DFT results

## MnInO₅As (space group No. 15)
r²SCAN results
magnetic moment: 0.0 μB/atom

## GaNi (space group No. 191)
r²SCAN results
magnetic moment: 0.0 μB/atom

## Fe₄Zr₄Ge₇ (space group No. 139)
r²SCAN results
magnetic moment: 0.0 μB/atom

## CuMoF5 (space group P-1)
r²SCAN+U results
magnetic moment: 0.0 μB/atom

## Ru₂Ti (space group No. 2)
r²SCAN results
magnetic moment: 0.0 μB/atom

## HfInBiSe (space group Cm)
r²SCAN+rVV10 results
magnetic moment: 0.0 μB/atom

## Nb₂O₃ (space group No. 167)
GGA-PBEsol results
magnetic moment: 0.0 μB/atom

## VMnC (space group P4/nmm)
r²SCAN results
magnetic moment: 0.0 μB/atom

## Mg3Mn2N4 (space group Pnma)
r²SCAN results
magnetic moment: 0.0 μB/atom

## Sc₂YNdO₆ (space group No. 119)
r²SCAN results
remark: 4f moments left out
magnetic moment: 0.0 μB/atom

## Ti₅Li₂Se₈ (space group No. 12)
r²SCAN results
magnetic moment: 0.0 μB/atom

## TcMo₂O₈ (space group No. 12)
r²SCAN+U results
magnetic moment: 0.0 μB/atom

## Ra3Fe2ZrTi2Ge2N6 (space group P4/nmm)
r²SCAN results
remark: the magnetic order is undecided
magnetic moment: 0.0 μB/atom

## AuTa₅C₄ (space group No. 194)
GGA-PBEsol results
magnetic moment: 0.0 μB/atom